r2SCAN+rVV10 run on α-cristobalite SiO2(101) with 4.9 single silanols per nm², etch step (*NH)2(*O)SiF + HF(g) + H2O(g) → (*NH)2SiF2 + *OH + H2O(g) (HF breaking the Si-O back bond, with H2O as the proton's relay; NH in place of two of the site's O neighbours), 1.63 nm² cell finished: new Si-F bond length in the product = 1.59 Å, new O-H bond length in the product = 0.97 Å